Computed values

Crystal	Space group	Case	Method	Result
CrNbO4	Cmmm	-	PET-OMat-S (machine-learned potential)	average volume per atom 11 A^3/atom
InGa5Al2N8	I-4m2	+0.5% biaxial strain in the (001) plane	GGA-PBEsol	hole conductivity effective mass (directional harmonic mean) 0.423 m0; total energy per atom referenced to zero strain 0.400 meV per atom; average in-plane stress (σxx + σyy)/2 (tensile > 0) 1.186 GPa
CoAuIn2	Cmmm	+3% biaxial strain in the (100) plane, other dimensions held	GGA-PBE	mean distance to the closest neighbouring atom 2.791 Å; shortest Au–neighbor distance in the first coordination shell 2.769 Å; d_max from Au to its first coordination shell 2.938 Å
lead zirconium oxide	No. 38	-0.8% uniaxial strain along [100]	r²SCAN	electron effective mass 0.36 m0